{"formula": "amorphous SiO2 with 4.1 Si-CH3 groups/nm²", "case": "Hf atom (bonded to 4 Br, and to 2 O of the surface) of intact adsorbed HfBr4, adsorbed at a surface density of 0.69 × 10¹⁴ per cm²", "xc": "PBEsol ΔSCF on r2SCAN+rVV10 geometries", "remark": "not checked against measurements; one small patch, and a learned potential made the glass; less sure for a transition metal in a compound", "shift in Hf 4f7/2 core ionisation energy relative to hafnium attached to 4 Br in HfBr4 gas [eV]": -1.88}
{"formula": "antipolar orthorhombic (Pbca) ZrO2 doped with 6.25 cat.% Y, charge-compensated by oxygen vacancies on 1.56% of the O sites", "case": "in-plane cell vectors of the polar phase's (001) plane scaled by +1% biaxial strain, own orientation of lowest energy, one special quasi-random Zr30Y2O63 cell", "xc": "r2SCAN+rVV10", "volume per cation [Å³]": 34.28, "mean biaxial stress (tension positive) [GPa]": 2.9}